First-principles data

With DFT-r2SCAN, we obtain for Pt2Al [Pmma] (+3% biaxial strain in the (001) plane, other dimensions held) a density of states within about 0.4 eV of the Fermi level of 0.265 states/eV per atom, an energy relative to the unstrained cell of 37.91 meV/atom and a mean in-plane stress, positive in tension of 12.60 GPa.
With DFT-HSE06, we obtain for Y2LaO4 [Cmcm] (fixed LaSc2O4 cell) a density of states within about 0.4 eV of the Fermi level of 0.107 states/eV per atom.